## ZrRu3O8 (Immm)
r2SCAN results
mass density: 6.550 g cm⁻³
mean nearest-neighbour distance: 1.963 Å
length of lattice vector a: 6.199 Å
b: 6.527 Å
unit cell dimension c: 6.547 Å
mean Zr-site bond distance (CN = 6): 2.083 Å

## Cs4Li4Te3Se (I4mm)
r2SCAN results
mass density: 4.150 g cm⁻³
mean nearest-neighbour distance: 3.098 Å
length of lattice vector a: 7.041 Å
unit cell dimension c: 16.48 Å
mean Se-site bond distance (CN = 4): 2.702 Å

## HfSiGe2O8 (Pmmm)
r2SCAN results
mass density: 6.734 g cm⁻³
mean nearest-neighbour distance: 1.869 Å
length of lattice vector a: 2.906 Å
b: 6.376 Å
unit cell dimension c: 6.386 Å
mean Si-site bond distance (CN = 6): 1.875 Å

## BaSrH3I (C2/m)
r2SCAN results
mass density: 4.501 g cm⁻³
mean nearest-neighbour distance: 2.715 Å
length of lattice vector a: 17.48 Å
b: 4.356 Å
unit cell dimension c: 7.611 Å
conventional unit cell angle β: 115.4 deg

## Li2MgCdBiSb (Pmm2)
r2SCAN results
mass density: 5.231 g cm⁻³
mean nearest-neighbour distance: 2.900 Å
average nearest-neighbor distance around Bi (CN = 8): 2.933 Å
average nearest-neighbor distance around Sb (CN = 8): 2.901 Å

## SrAsH (R3m)
r2SCAN results
mass density: 4.040 g cm⁻³
mean nearest-neighbour distance: 1.947 Å
length of lattice vector a: 4.767 Å
unit cell dimension c: 10.25 Å
average distance from the As site to the atoms in its nearest-neighbour shell: 1.541 Å

## Re4CoNiSn6 (Immm)
r2SCAN results
mass density: 11.30 g cm⁻³
mean nearest-neighbour distance: 2.642 Å
length of lattice vector a: 5.300 Å
b: 8.994 Å
unit cell dimension c: 9.706 Å
average nearest-neighbor distance around Co (CN = 10): 2.720 Å

## WCoCu (Imm2)
r2SCAN results
mass density: 13.72 g cm⁻³
mean nearest-neighbour distance: 2.536 Å
length of lattice vector a: 2.642 Å
b: 3.649 Å
unit cell dimension c: 7.692 Å
mean Cu-site bond distance (CN = 12): 2.596 Å

## AuLi2Zn (F-43m)
r2SCAN results
mass density: 7.853 g cm⁻³
mean nearest-neighbour distance: 2.667 Å
length of lattice vector a: 6.159 Å
mean Li-site bond distance (CN = 12): 2.804 Å

## Mg2Zn2STe2Se (Pm)
r2SCAN results
mass density: 4.247 g cm⁻³
mean nearest-neighbour distance: 2.501 Å
length of lattice vector a: 5.957 Å
b: 4.213 Å
unit cell dimension c: 8.499 Å
conventional unit cell angle β: 90.10 deg

## Pt7Te (Fm-3m)
PBEsol results
mass density: 19.60 g cm⁻³
mean nearest-neighbour distance: 2.818 Å
length of lattice vector a: 7.969 Å
mean Pt-site bond distance (CN = 12): 2.818 Å

## Sc2CS (I-42d)
r2SCAN results
mass density: 3.147 g cm⁻³
mean nearest-neighbour distance: 2.258 Å
length of lattice vector a: 6.103 Å
unit cell dimension c: 7.591 Å
mean Sc-site bond distance (CN = 2): 2.143 Å

## Y3ScP4 (Pm-3m)
r2SCAN results
mass density: 4.111 g cm⁻³
mean nearest-neighbour distance: 2.802 Å
length of lattice vector a: 5.603 Å
average nearest-neighbor distance around Sc (CN = 6): 2.802 Å
average nearest-neighbor distance around Y (CN = 6): 2.802 Å

## BaZnGe (P-6m2)
r2SCAN results
mass density: 5.546 g cm⁻³
mean nearest-neighbour distance: 2.872 Å
length of lattice vector a: 4.400 Å
unit cell dimension c: 4.918 Å
mean Zn-site bond distance (CN = 3): 2.540 Å

## Ta2As (P-62m)
r2SCAN results
mass density: 14.49 g cm⁻³
mean nearest-neighbour distance: 2.643 Å
length of lattice vector a: 7.171 Å
unit cell dimension c: 3.373 Å
average distance from the Ta site to the atoms in its nearest-neighbour shell: 2.910 Å

## MgSnN2 (I-42d)
r2SCAN results
mass density: 5.091 g cm⁻³
mean nearest-neighbour distance: 2.079 Å
length of lattice vector a: 4.830 Å
unit cell dimension c: 9.563 Å
mean Mg-site bond distance (CN = 4): 2.096 Å